Calculations on Ce2 N5 Ti1 Y1 (space group Cmc21, #36) with DFT (r2SCAN) yield an effective hole mass along the crystallographic c axis of 2.0 m_e, a hole effective mass along the a axis of 2.2 m_e and a b-axis hole mass m_h,b of 2.3 m_e.

Calculations on Ba4 Ga5 (space group P63/mmc, #194) with DFT (r2SCAN) yield a calculated VBM–CBM gap of 0.00 eV.

Calculations on I1 O2 Sb1 Sr1 (space group Cmcm, #63) with hybrid DFT (HSE06) yield a calculated VBM–CBM gap of 3.59 eV.

Calculations on C8H7CuIN3 (space group P-1, #2) with hybrid DFT (HSE06) yield a calculated lowest direct bandgap of 2.67 eV, a calculated band gap including spin-orbit coupling of 2.57 eV and a calculated spin-orbit-corrected direct band-gap energy of 2.62 eV.

With hybrid DFT (HSE06), we obtain for La2CoMnO6 (space group P21/c) a largest absolute integrated magnetization in any Mn atomic sphere of 2.75 Bohr magnetons and a largest absolute integrated magnetization in any Co atomic sphere of 2.56 Bohr magnetons.

Calculations on S2 Te4 Zr3 (space group P3m1, #156) with r²SCAN+rVV10 yield a centroid of the occupied S 3p PDOS (E_F = 0) of -4.05 eV.

Calculations on Au4 In3 Sn1 (space group I4/mmm, #139) with DFT (r2SCAN) yield an elastic constant C11 of 129 GPa, an elastic constant C12 of 46.9 GPa, an elastic constant C13 of 48.0 GPa, an elastic constant C33 of 140 GPa, an elastic constant C44 of 0.5 GPa and an elastic constant C66 of 1.7 GPa.

With DFT (r2SCAN), we obtain for Hf2 Rh1 Sc1 (space group Immm, #71) a hyperbolic bandwidth of 0.00 eV and an average interband ε₂ between 800 and 2500 nm of 37.

With DFT (r2SCAN), we obtain for Ag5 Au12 Ga2 (space group C2/m, #12) a number of electrons in occupied 4d states per Ag atom of 9.9, a centroid of the occupied Ag 4d PDOS (E_F = 0) of -4.54 eV, a number of electrons in occupied 5d states per Au atom of 9.7, a centroid of the occupied Au 5d PDOS (E_F = 0) of -4.54 eV, a number of electrons in occupied 4s states per Ga atom of 1.4 and a centroid of the occupied Ga 4s PDOS (E_F = 0) of -7.11 eV.

With r²SCAN+rVV10, we obtain for BaTeSe2 (space group C222) an EFG V_zz (Se) of 50.4 ×10²¹ V/m² and a Se-site field-gradient asymmetry parameter of 0.18.

Calculations on C6H5IO (space group P21/c, #14) with hybrid DFT (HSE06) yield a calculated VBM–CBM gap of 3.23 eV.

With DFT (r2SCAN), we obtain for TaVW14 (space group Cmmm) an imaginary part of the dielectric constant due to interband transitions at 3 eV of 20 and an imaginary part of the dielectric constant due to interband transitions at 5 eV of 22.